With PBE, we obtain for In3TeSeS (space group P3m1) a DOS within ~0.2 eV of EF of 0.426 states/eV per atom. With PBE, we obtain for the (110) surface of AgSe (space group F-43m) (19.0 Å film) a DOS within ~0.2 eV of EF of 0.929 states/eV per atom. Calculations on TaS2 (space group R-3m) with PBE+D3(BJ) yield a DOS within ~0.2 eV of EF of 0.472 states/eV per atom. Calculations on TiTaSiGe (space group Cm, monoclinic) with PBEsol yield a DOS within ~0.2 eV of EF of 0.511 states/eV per atom and an avg. Fermi velocity vF of 4.296 10⁵ m/s. Calculations on a (100)-cut slab of Na2Au3 (thickness of about 7 Å, with substitution of the outermost Au by Pd) with PBE (remark: doubtful) yield a DOS within ~0.2 eV of EF of 0.522 states/eV per atom. With PBEsol, we obtain for the (0001) surface of TaGeSi (space group P3_212, trigonal) (6.6 Å slab) a DOS within ~0.2 eV of EF of 0.776 states/eV per atom. Calculations on the (100) surface of RuNiGe2 (space group P21) (14.3 Å film) with PBE yield a DOS within ~0.2 eV of EF of 0.468 states/eV per atom. Calculations on the (11-20) surface of SbAs (space group R3m, rhombohedral) (14.2 Å slab) with PBEsol yield a DOS within ~0.2 eV of EF of 0.083 states/eV per atom.